First-principles data

* PSnF₇ (P1̄): r2SCAN+rVV10+SOC E_form -2.73 eV atom⁻¹
* Y₃O (R3̄c): r²SCAN E_form -1.55 eV atom⁻¹
* WCo₆ (I4/mmm): r²SCAN E_form 0.08 eV atom⁻¹
* Cd₅ZnSSe₅ (P3m1): LDA E_form -0.55 eV atom⁻¹